When copper impurity atoms dissolved in ZrN [Fm-3m] (Δμ<sub>i</sub> ≤ 0 and vacancy E<sub>f</sub> ≥ 0 as the only bounds on the rich limits, no limits from other compounds) is calculated with RPBE on r²SCAN geometries (remark: the same calculation in r2SCAN missed its lab check), the Zr-rich equilibrium activation enthalpy of diffusion via V_Zr, with its most stable site as the zero of energy is 5.58 eV, the activation energy for N-vacancy-mediated diffusion at equilibrium under Zr-rich conditions, referenced to the most stable site is 2.73 eV, the activation energy for Zr-vacancy-mediated diffusion at equilibrium under N-rich conditions, referenced to the most stable site is 2.65 eV and the N-rich equilibrium activation enthalpy of diffusion via V_N, with its most stable site as the zero of energy is 7.68 eV.
We ran RPBE on r²SCAN geometries on dissolved Cu in ZrC [Fm-3m] (rich limits set by the pure elements or spontaneous vacancies, ignoring other compounds) (remark: the same calculation in r2SCAN missed its lab check; this route is in doubt) and found that its Zr-rich equilibrium activation enthalpy of diffusion via V_Zr, with its most stable site as the zero of energy is 10.96 eV and its activation energy for Zr-vacancy-mediated diffusion at equilibrium under C-rich conditions, referenced to the most stable site is 8.33 eV.